DFT results

## monoclinic hafnia, interstitial F adjacent to interstitial H (F_i–H_i), most stable configuration of each charge state
DFT-r2SCAN results
remark: not checked against measurements
trace of the relaxation volume tensor for q = +1, E_F at the VBM: 1.4 Å³
relaxation volume in charge state +1 with the Fermi level at the conduction band minimum: 2.3 Å³

## ZnO (zinc(II) oxide), Ga incorporated on the Zn sublattice (GaZn), most stable configuration of each charge state
DFT-HSE06 results
remark: not checked against measurements
trace of the relaxation volume tensor for q = +1, E_F at the VBM: 0.9 Å³
relaxation volume in charge state +1 with the Fermi level at the conduction band minimum: 3.5 Å³
∂E^f/∂ε_biax, (001) plane, tensile ε > 0, q = +1, E_F = VBM: -23 meV/%
formation energy change per unit tensile strain under [100] uniaxial stress, q = +1, E_F at the valence band maximum: -7 meV/%

## Au (gold), substitutional Ni atom (NiAu)
DFT-PBEsol results
remark: this method missed its lab check
relaxation volume: -6.0 Å³
dE_f/dε for biaxial strain in the (111) plane, tension positive: 41 meV/%
strain coefficient of the formation energy for uniaxial stress along [100], tension positive: 5 meV/%

## Ni2Al3 (space group P-3m1, no. 164), Ni-on-Al antisite defect (NiAl), Wyckoff multiplicity 2, site symmetry 3m.
DFT-r2SCAN results
defect relaxation volume (135-site supercell): -3.5 Å³
Bader net charge of the nickel atom in the antisite defect: -0.55 e

## cubic tantalum monocarbide, F incorporated on the C sublattice (FC)
DFT-r2SCAN results
remark: not checked against measurements
relaxation volume: 5.3 Å³
dE_f/dε for biaxial strain in the (001) plane, tension positive: -184 meV/%
strain coefficient of the formation energy for uniaxial stress along [100], tension positive: -78 meV/%

## zircon-type hafnium orthosilicate, F incorporated on the O sublattice adjacent to a missing O atom (FO–VO), most stable configuration of each charge state
DFT-HSE06 results
remark: not checked against measurements
trace of the relaxation volume tensor for q = +1, E_F at the VBM: -2.7 Å³
relaxation volume in charge state +1 with the Fermi level at the conduction band minimum: 1.2 Å³
∂E^f/∂ε_biax, (001) plane, tensile ε > 0, q = +1, E_F = VBM: 42 meV/%
strain sensitivity of the defect formation energy under [100] uniaxial tensile stress, signed minimum over orientations (q = +1, Fermi level at VBM): -14 meV/%
maximum strain derivative of the defect formation energy over orientations, uniaxial tension along [100], charge state +1, Fermi level at the VBM: 55 meV/%

## rutile GeO2 (space group P42/mnm), Mn on Ge's site, in its lowest form at each charge
DFT-r2SCAN results
remark: not checked against measurements
trace of the relaxation volume tensor for q = -1, E_F at the VBM: 5.8 Å³
relaxation volume in charge state -1 with the Fermi level at the conduction band minimum: -2.4 Å³

## rutile stannic oxide, interstitial H (H_i), most stable configuration of each charge state
DD-r2SCAN results
remark: not checked against measurements
trace of the relaxation volume tensor for q = +1, E_F at the VBM: 1.9 Å³
relaxation volume in charge state +1 with the Fermi level at the conduction band minimum: 10.6 Å³
∂E^f/∂ε_biax, (001) plane, tensile ε > 0, q = +1, E_F = VBM: -33 meV/%
strain sensitivity of the defect formation energy under [100] uniaxial tensile stress, signed minimum over orientations (q = +1, Fermi level at VBM): -36 meV/%
maximum strain derivative of the defect formation energy over orientations, uniaxial tension along [100], charge state +1, Fermi level at the VBM: 23 meV/%

## hcp titanium, substitutional Ag atom (AgTi)
RPBE results
remark: the same calculation in PBEsol missed its lab check
relaxation volume: -0.1 Å³
dE_f/dε for biaxial strain in the (001) plane, tension positive: 20 meV/%
strain coefficient of the formation energy for uniaxial stress along [100], tension positive: 6 meV/%

## Al3Ni (space group Pnma, no. 62), missing Al atom (VAl), 8-fold site with point symmetry 1
DFT-r2SCAN results
defect relaxation volume (128-site supercell): -4.1 Å³

## C (carbon) (space group Fd-3m, no. 227), interstitial Cu (Cu_i), minimum-energy geometry along the jump path
DFT-PBEsol results
remark: a rival form or path lies close; the same calculation in r2SCAN missed its lab check
defect relaxation volume for q = 0: 16.4 Å³

## Si (silicon), interstitial In (In_i), minimum-energy geometry along the jump path
DFT-HSE06 results
remark: a rival form or path lies close; the same calculation in r2SCAN missed its lab check
trace of the relaxation volume tensor for q = +1, E_F at the VBM: 21.0 Å³
relaxation volume in charge state +1 with the Fermi level at the conduction band minimum: 18.1 Å³

## A-type lanthana, F incorporated on the O sublattice adjacent to Si incorporated on the La sublattice (FO–SiLa), most stable configuration of each charge state
DFT-r2SCAN results
remark: not checked against measurements
defect relaxation volume for q = 0: 3.2 Å³
formation energy sensitivity to equibiaxial tensile strain in the (001) plane for the defect with charge 0, ∂E_form/∂ε: 25 meV/%
strain derivative of the defect formation energy for uniaxial stress along [100] (tensile strain positive), charge state 0, minimum over defect orientations: -8 meV/%
strain derivative of the defect formation energy for uniaxial stress along [100] (tensile strain positive), charge state 0, maximum over defect orientations: 11 meV/%

## ZrN (zirconium mononitride) (space group Fm-3m, no. 225), C_i migration, at the rate-limiting saddle point for three-dimensional migration, C adjacent to 4 N and 4 Zr, while at equilibrium C replaces one N and pushes it off its site
DFT-r2SCAN results
remark: rough, from a coarse k-mesh
relaxation volume: 12.3 Å³

## monoclinic gallium(III) oxide, Ti incorporated on the Ga sublattice (TiGa), most stable configuration of each charge state
DD-r2SCAN results
remark: not checked against measurements
defect relaxation volume for q = 0: 3.7 Å³

## InP (indium(III) phosphide), As incorporated on the In sublattice (AsIn), most stable configuration of each charge state
DD-r2SCAN results
defect relaxation volume for q = 0: 0.7 Å³
formation energy sensitivity to equibiaxial tensile strain in the (001) plane for the defect with charge 0, ∂E_form/∂ε: -3 meV/%
∂E_form/∂ε for [110] uniaxial loading with free lateral relaxation, tensile strain positive, charge 0: -1 meV/%